Simulation summary

transition-state theory on PBEsol with r2SCAN+rVV10's prefactor gives a single Co adatom on Bi-substituted Cu(111) (Bi in 1/4 of the top layer) (remark: not checked against measurements; the added element's arrangement is assumed) a hopping rate per path in the easiest direction at 25 °C of 5100 s⁻¹, a hopping rate per path in the easiest direction at 100 °C of 290000 s⁻¹, a hopping rate per path in the easiest direction at 250 °C of 2.8e+07 s⁻¹ and a hopping rate per path in the easiest direction at 400 °C of 3.6e+08 s⁻¹.

DD-PBE0 on r2SCAN geometries predicts that an extra Rh atom in amorphous Sc2O3 (charge +3, Fermi level at mid-gap, mean over cells' lowest sites) (remark: not checked against measurements; a learned potential made the glass) has a formation energy with μ_Rh set to the energy of an isolated Rh atom of -2.08 eV.

r2SCAN predicts that an O atom (bonded to 1 In and 3 Zn; 2.54 Å from the defect) at an O vacancy holding two H (charge +2; as one H on metal and a hydroxyl; the missing O was bonded to 2 In and 2 Zn; nearest metals In at 2.1 Å, In at 2.1 Å, Zn at 2.2 Å, Zn at 2.5 Å and Ga at 3.4 Å) in a-InGaZnO4 (cooling rate 3 K/ps) (remark: not checked against measurements; a learned potential made the glass; without the cell's charged background, about 0.2 eV higher per unit of positive charge; with the core hole its sign may differ) has an initial-state ΔBE(O 1s) vs. the O mean in the defect-free film of 0.55 eV and an O 1s binding energy shift without final-state effects, relative to the same atom in the absence of the defect of 0.89 eV.

r2SCAN on r2SCAN+rVV10 geometries predicts that an unsupported 10-cation-layer slab model of the rutile (P42/mnm) TiO2 (001) surface (2×2 supercell of 84 Å², on each face 2 O sites each replaced by 2 Cl) (remark: not checked against measurements) has a specific surface energy (mean of both faces, relative to the crystal and free HCl and H2O at 0 K) of 0.81 J/m^2, an energy of the exchange reaction between the bare film and HCl, evolving H2O, per O replaced by 2 Cl (negative if exothermic) of -1.633 eV and a magnitude of the vacuum-level offset between the two faces of 0.01 eV.

rev-vdW-DF2//r2SCAN+rVV10 gives the reaction O-InMe2* + O3 → O-InMe(OOOMe)* (oxidant's insertion; following O-H* + InMe3 → O-InMe2* + CH4; the grafted In is bonded to one O and one OH of the surface) on hydroxylated bixbyite In2O3(111) surface with a bridging OH density of 3.4 nm⁻² (surface cell area 1.78 nm²) (remark: not checked against measurements; the surface has already gained unpaired spins) a reactant adsorption energy (negative if bound) of -0.59 eV.

PBEsol gives a Ge-on-As substitution in AlAs (q = +1, 2 unpaired spins) (remark: rough, as its electronic state depends on the k-points; sensitive to a small gap between the defect's levels) a Ge–Al stretching force constant for the 3 nearest Al neighbors of 4.8 eV/Å² and a Ge–Al stretching force constant for the 4th nearest Al atom of 5.6 eV/Å².

LDA gives magnesium and tantalum co-doped GaN, rocksalt phase, at 4.17% and 2.08% of the cation sites, respectively (cell and ions relaxed to zero stress, single Ga45Mg2TaN48 SQS cell) (remark: not checked against measurements) an a-axis length of 4.194 Å.

r2SCAN+rVV10 gives the reaction Zr-O + H2S → Zr-SH + H-O of one molecule with one Zr-O bond in amorphous ZrO2 (at one 2.04 Å bond picked as typical, with the attacked Zr bonded to 6 O, and the leaving O to 3 Zr at angles of 106° and 142° to the bond) (remark: a learned potential made the glass; other bonds change too; the attacked bond doesn't fully break) a ZPE(TS) − ZPE(free gas) − ZPE(empty glass) of 0.07 eV and a ZPE correction to the reaction energy (from the gas-phase molecule and pristine glass) of 0.20 eV.

G0W0@ωB97X-D3(BJ)//ωB97X-D3(BJ) predicts that gaseous Ti(OMe)2 (name: dimethoxotitanium) (remark: not checked against measurements) has a binding energy of occupied level 7 counted down from the HOMO, degenerate levels counted once of 15.6 eV, a binding energy of occupied level 8 counted down from the HOMO, degenerate levels counted once of 21.7 eV and a binding energy of occupied level 9 counted down from the HOMO, degenerate levels counted once of 29.8 eV.

PBEsol ΔSCF on HSE06 geometries gives a Si atom (bonded to 1 O at 1.64 Å and 3 N at 1.75 to 1.78 Å; 3.6 Å from the defect's centre; 1.6 Å into the amorphous Si3N4 from the interface) at an N vacancy with added Cl (charge +2; 1.9 Å into the amorphous SiO2 from the interface) in a stack of SiO2/Si3N4 interface (remark: atoms' shifts narrowly missed their lab check; one small model of the interface; atoms move off their sites; the frozen core made Si's shifts 12% too large in test molecules) a Si 2p binding energy shift with respect to the same atom without the defect of 1.29 eV, an initial-state part of the defect-induced Si 2p BE shift (same atom, with vs. without the defect) of 1.46 eV and a final-state contribution to the Si 2p core-level shift relative to the same atom without the defect of -0.17 eV.

RPBE predicts that diffusion of the interstitial O along the coincidence interface of RuAl(110) with Ta-terminated WC-type TaN(0001) (domain-matched at 6:10 surface unit cells, 24.7° twist, TaN carrying strains of 1.6% and -0.5%) (remark: the same calculation in r2SCAN missed its lab check; an idealized interface) has a segregation energy referenced to the identical defect in bulk RuAl (negative values favor segregation) of -1.73 eV.

PBEsol gives the band of the Hf-O stretch of O bonded to Hf and Mo (mixed with the Mo-O stretch of OH bonded to Hf and Mo; Hf-O stretch of OH bonded to Hf and Mo; the higher in wavenumber of 2 such; one mode per cell) at the reacting site after the step O-H* + MoO2Cl2 → O-MoO2Cl* + HCl on amorphous HfO2 with a surface OH density of 6.7 nm⁻² (1.2 nm² supercell) (remark: such values missed their lab check in r2SCAN+rVV10; one small patch, and a learned potential made the glass; the product may have lower forms) a harmonic vibrational wavenumber ν̃ of 591 cm⁻¹.

LDA on r2SCAN+rVV10 geometries gives Sn in place of Zn at the 180° domain wall on (21-30) in wurtzite ZnO (an IDB* with a kink every 2½ cells, whose step moves those kinks, charge +2, one defect per 89 Å² of wall) (remark: not checked against measurements; uncorrected for its images' field, which can attract the wall) a migration barrier for the domain-wall step through the defect, easier direction of 0.149 eV, a domain-wall step barrier through the defect, harder direction of 0.152 eV, an E_a for domain-wall motion past the defect (overall, easy direction) of 0.834 eV and an overall barrier to wall passage through the defect, higher-barrier direction of 0.837 eV.

rev-vdW-DF2 gives the band of the Ge-C stretch of CH3 bonded to Ge (one mode per cell) at the reacting site after the step SiH3CH3(g) → SiH3* + CH3* (at the two atoms of one dimer (bare Ge and bare Ge)) on Si(001)-(2×1) slab with the remaining surface sites passivated by hydrogen (2.4 nm² supercell) (remark: the product may have lower forms) a mean bond distance of the stretching bonds of 1.983 Å.

HISS predicts that V_O + S near the interface of a-HfO2 on a-In2O3 (2.4 Å into the a-In2O3 from interface 1) (remark: one site in one model; a lower structure may be missing; the passivant doesn't stay bonded at the defect; a nearby site is lower; a lower state of another sort isn't counted; includes a wider rearrangement of the stack; not checked against measurements) has a passivation reaction energy (negative if exothermic) exchanging atoms with orthorhombic S8, Fermi level at mid-gap of amorphous In2O3 of -4.07 eV and a passivation reaction energy (negative if exothermic) from H2S, releasing H2, Fermi level at mid-gap of amorphous In2O3 of -3.57 eV.

r2SCAN gives an O atom (bonded to 2 In and 1 Ga at 1.81 to 2.16 Å) in amorphous indium gallium oxide with an atomic In:Ga ratio of 1:1 (melt-quench model no. 5, without defects) (remark: such values missed their lab check; a learned potential made the glass) an oxygen-17 quadrupolar coupling C_Q of -4.25 MHz and a quadrupolar asymmetry parameter η_Q of 0.83.

r2SCAN gives a Si vacancy with added 3 H near the interface of pseudomorphic Si0.75Ge0.25 on Si(001) (d_int = 3.4 Å (in Si0.75Ge0.25, from interface #1)) (remark: one site in one model; not checked against measurements) a final-minus-initial energy of the passivation reaction, exchanging atoms with molecular H2, at E_F = E_v + E_g/2 of Si0.75Ge0.25 of -1.65 eV.

r2SCAN+rVV10 on rev-vdW-DF2 geometries predicts that an ordered monolayer of the alkyne C14H26 (R-C≡CH → RCC* + ½ H2, R = dodecyl) on clean Au(111) (remark: this kind of calculation missed its lab check; without the herringbone reconstruction) has a surface coverage that minimizes the energy per molecule (out of 3.92, 4.58 and 5.49) of 3.92 molecules/nm².

r2SCAN gives vacancy-mediated Bi diffusion in ZrC [Fm-3m] (on the Zr sublattice, in a pair with one Zr vacancy) a Bader atomic charge of bismuth in the transition-state configuration of 0.56 e, a local magnetic moment on Bi in the transition state of 0 μ_B, a saddle-point relaxation volume of 14.9 Å³ and a shortest Bi-C interatomic distance at the saddle point of 2.43 Å.

r2SCAN predicts that an O atom (bonded to 3 In and 1 Zn; 3.46 Å from the defect) at interstitial H (charge -1; as H on metal; nearest metals In at 1.9 Å, In at 2.0 Å, Zn at 2.7 Å, In at 3.2 Å and In at 3.4 Å) in amorphous In-Zn oxide (In:Zn = 5:1) (remark: such values missed their lab check; a learned potential made the glass; usually not the lowest form at this charge) has an oxygen-17 quadrupolar coupling C_Q of 3.01 MHz and a quadrupolar asymmetry parameter η_Q of 0.67.

PW6B95-D3(BJ)//ωB97X-D3(BJ) predicts that the gas-phase protolysis Cu(P(CH3)3)(acac) + CH3OH → Cu(P(CH3)3)(CH3O) + Hacac (Hacac: acetylacetone (enol), acac: acetylacetonate) (remark: the same calculation in ωB97M-V missed its lab check on transition metals' reaction enthalpies) has a reaction enthalpy ΔH_r (298 K) of 83.1 kJ/mol.

HSE06 on r2SCAN geometries predicts that an O atom (bonded to 1 In and 2 Ga at 1.83 to 2.15 Å) (the higher in coupling of 2 such) in amorphous indium gallium oxide with an atomic In:Ga ratio of 2:1 (melt-quench model no. 7, without defects) (remark: such values missed their lab check; a learned potential made the glass) has an oxygen-17 quadrupolar coupling C_Q of 5.23 MHz.

r2SCAN gives a Ge-on-S substitution in Zn4SeS3 [P-43m] (ordered alloy) (remark: this charge state isn't settled) a Bader charge of the Ge atom in charge state +1 of -0.13 e.

r2SCAN predicts that an O atom (bonded to 2 Ga and 1 Zn; 2.59 Å from the defect) at an O vacancy (charge 0; the missing O was bonded to 2 Ga and 1 Zn; nearest metals Ga at 1.4 Å, Zn at 1.8 Å, Ga at 2.0 Å, Zn at 3.1 Å and Zn at 3.2 Å) in amorphous gallium zinc oxide with an atomic Ga:Zn ratio of 1:1 (remark: such values missed their lab check; a learned potential made the glass) has an oxygen-17 quadrupolar coupling C_Q of 4.83 MHz and a quadrupolar asymmetry parameter η_Q of 0.82.

LAK on r2SCAN geometries gives a Zn atom (bonded to 4 O; 3.39 Å from the defect) at an O vacancy (charge +2; the missing O was bonded to 1 In, 2 Ga and 1 Zn; nearest metals Zn at 2.2 Å, Ga at 2.3 Å, Ga at 2.4 Å, In at 2.5 Å and Zn at 3.4 Å) in amorphous In-Ga-Zn oxide (In:Ga:Zn = 3:1:2) (remark: such values missed their lab check; a learned potential made the glass) a ⁶⁷Zn quadrupole coupling constant (C_Q) of 30.1 MHz.

PBEsol predicts that the band of the N-H stretch of hydrogen-bonded NH2 bonded to Si (the higher in wavenumber of 2 such; one mode per cell) at the reacting site before the step N-H* + N-Hf(NH2)3* → (N)2Hf(NH2)2* + NH3 (earlier: HfCl4 binds at N-H and loses Cl as HCl, then NH3 replaces the grafted group's Cl with NH2, releasing HCl (three times)) on β-Si3N4(0001) with 6.0 NH2 and 6.0 NH per nm² (1.5 nm² cell) (remark: not checked against measurements; rough, from few k-points) has an IR band intensity per simulation cell (sum over both field directions parallel to the surface) of 1100 km/mol.

PBEsol on HSE06 geometries gives a La-on-Hf substitution adjacent to a Si-on-Hf substitution in ZrHfO4 [Pc] (polar o-phase, (001) planes stacked Hf/Zr/Hf/Zr, q = 0, spin state S = 1/2, local symmetry ~C1) (remark: a lower, rearranged state exists) a N↑ − N↓ summed over all Hf atoms of -0.01 electrons, a N↑ − N↓ summed over all La atoms of 0.01 electrons, a N↑ − N↓ summed over all O atoms of 1.00 electrons, a N↑ − N↓ summed over all Si atoms of 0.00 electrons and a N↑ − N↓ summed over all Zr atoms of 0.00 electrons.

RPBE//rev-vdW-DF2 gives CH2CO* → CH2C* + O* on the Ni/Si-terminated NiSi(010) surface (lattice parameters b < a < c) an activation energy (E_a) relative to the adsorbed reactant state of 1.47 eV and an E_a,app (from the gas-phase reactant) of -0.17 eV.

HISS gives Ga on Zn's site next to a vacancy of Zn in wurtzite ZnO [P63mc] (net spin 1 μB at charge 0 and 0 μB at charge -1) (remark: such values missed their lab check) an E(q = 0, R_eq of q = -1) − E(q = 0, R_eq of q = 0) of 0.92 eV, a HR factor, q = 0, starting at the q = -1 geometry of 28, an effective phonon energy at charge 0, 0/-1 configuration coordinate of 28 meV, an E(q = -1, R_eq of q = 0) − E(q = -1, R_eq of q = -1) of 1.08 eV, a HR factor, q = -1, starting at the q = 0 geometry of 28 and an effective phonon energy at charge -1, 0/-1 configuration coordinate of 34 meV.

DD-r2SCAN + one-dimensional multiphonon theory with HSE06 coupling gives a vacant N site in zinc-blende BN (overall spin moment 1 μB when the defect charge is 0, 0 μB when it is -1) (remark: a lower electronic state was found; other routes probably dominate; such values missed their lab check badly, and real capture can be far faster) an electron trapping cross-section at 300 K, direct multiphonon mechanism, trap charge 0 before capture of 2.2e-17 cm².

r2SCAN gives Zn on Sn's site in rutile SnO2 [P42/mnm] (net spin 3 μB at charge +1 and 2 μB at charge 0) (remark: the same atoms are lower as another defect; one charge would lose its carrier to a band; such values missed their lab check) an E(q = +1, R_eq of q = 0) − E(q = +1, R_eq of q = +1) of 0.34 eV, a HR factor, q = +1, starting at the q = 0 geometry of 5.8, an effective phonon energy at charge +1, +1/0 configuration coordinate of 27 meV, an E(q = 0, R_eq of q = +1) − E(q = 0, R_eq of q = 0) of 0.33 eV, a HR factor, q = 0, starting at the q = +1 geometry of 5.5 and an effective phonon energy at charge 0, +1/0 configuration coordinate of 27 meV.

LAK on r2SCAN geometries predicts that an O atom (bonded to 1 Ga and 2 Zn; 2.82 Å from the defect) at an O vacancy (charge 0; the missing O was bonded to 1 Ga and 2 Zn; nearest metals Zn at 1.6 Å, Zn at 1.6 Å, Ga at 1.6 Å, Zn at 3.3 Å and Zn at 3.4 Å) in amorphous gallium zinc oxide with an atomic Ga:Zn ratio of 1:2 (remark: such values missed their lab check; a learned potential made the glass) has an oxygen-17 quadrupolar coupling C_Q of 4.10 MHz.